First-principles data

formula	symmetry	system	functional	remark	result	observed
cubic AlSb(110) surface	-	8.7-Å-thick slab	GGA-PBEsol	-	CBM depth below vacuum 4.19 eV	electron affinity 3.6 eV (single crystal, (110) face, 300 K)
Bi$_2$Te$_3$	-	sheet	GGA-PBEsol	-	ionization potential (IP) 5.39 eV	-
WMoSi4	C2/m	(110) surface, 8.9 Å film	RPBE	-	surface energy σ 2.09 J/m^2	-
TiWAl$_6$	P4/mmm	hafnium at the titanium position, 1 out of 4	GGA-PBE	-	lattice constant a 3.832 Å; lattice constant c 8.497 Å; average bond length at the dopant site (12 nearest neighbors) 2.842 Å; change in average atomic volume 1.217 %	-
HgZnGa$_4$S$_8$	P1	neutral sulfur vacancy defect (site 1 of 4), 28-site supercell, all Δμ = 0 relative to the elemental phases	MACE-MPA-0 (machine-learned potential)	-	energy of formation 2.70 eV	-
wurtzite InN	P63mc	(10-10) surface, 12.3 Å film	HSEsol	-	calculated bandgap 0.88 eV	bulk InN (wurtzite, P63mc): band gap 0.7 eV (298 K, approximate)
Ge$_5$Si$_2$C	P3m1	-	GGA-PBEsol	doubtful	D(E) averaged from about 0.2 eV below to about 0.2 eV above E$_F$ 0.089 states/eV per atom	-
PbSiGe2	P3m1	-	DFT-LDA	doubtful: it includes the strain energy of another functional's geometry	formation enthalpy 0.29 eV per atom	-